Computed values

Task: estimate the PBEsol result for Ti2NbPt3 [Imma, no. 74].
Answer: net magnetic moment μ 0.04 Bohr magnetons per atom

Q: What does WC give for Ni5Si [Pmmn]?
A: The net magnetic moment μ is 0.06 Bohr magnetons per atom.

Q: What does HSE06 give for Ag2Fe2Rh8Al3Ga [I4/mmm, no. 139]?
A: The net magnetic moment μ is 0.64 Bohr magnetons per atom.

Task: estimate the LDA result for the LiCeCu2P2(11-20) surface [P-3m1, no. 164] (film 7.9 angstroms in thickness).
Answer: net magnetic moment μ 0.15 Bohr magnetons per atom

Task: estimate the PBEsol result for AlB2-type CrB2 [P6/mmm].
Answer: net magnetic moment μ 0.22 Bohr magnetons per atom

Task: estimate the HSE12 result for uranium(V,VI) oxide (U3O8) [Cmmm, no. 65].
Answer: net magnetic moment μ 0.18 Bohr magnetons per atom

Task: estimate the r2SCAN result for the (10-10) surface of LiTl2TiCl6 [P-3m1] (5.9 Å film).
Answer: net magnetic moment μ 0.10 Bohr magnetons per atom

Task: estimate the PBEsol result for a film, in (10-10) orientation, of CoNiGe (with a thickness of about 11 Å, orientation given in the ordered crystal's own axes) (remark: doubtful).
Answer: net magnetic moment μ 0.18 Bohr magnetons per atom

Task: estimate the PBEsol result for the BaGd2PdO5(101) surface [P4/mbm, no. 127] (film 8.7 angstroms in thickness).
Answer: net magnetic moment μ 1.56 Bohr magnetons per atom

Task: estimate the LDA result for the (10-10) surface of Fe5Sn [P-3m1] (3.5 Å film).
Answer: net magnetic moment μ 2.28 Bohr magnetons per atom

Q: What does LDA give for the LiFeN(100) surface [Pmn21, no. 31] (film 5.7 angstroms in thickness)?
A: The net magnetic moment μ is 0.30 Bohr magnetons per atom.

Q: What does PBEsol give for the (001) face of neodymium monophosphide (NdP) [Fm-3m, no. 225] (film 11.5 angstroms in thickness)?
A: The net magnetic moment μ is 1.49 Bohr magnetons per atom.

Task: estimate the PBEsol result for the Mn2SbVO6(010) surface [P21/c, no. 14] (film 5.4 angstroms in thickness) (remark: not the ground state).
Answer: net magnetic moment μ 1.00 Bohr magnetons per atom

Q: What does WC give for the (100) surface of TiFePt2 [I4/mmm] (5.8 Å film) (remark: doubtful)?
A: The net magnetic moment μ is 0.54 Bohr magnetons per atom.

Q: What does PBEsol give for the Heusler MnFe2Al(110) surface [Fm-3m, no. 225] (film 7.9 angstroms in thickness) (remark: not the ground state)?
A: The net magnetic moment μ is 0.86 Bohr magnetons per atom.

Task: estimate the PBEsol result for Fe5SbAs3 [Imm2, no. 44].
Answer: net magnetic moment μ 0.77 Bohr magnetons per atom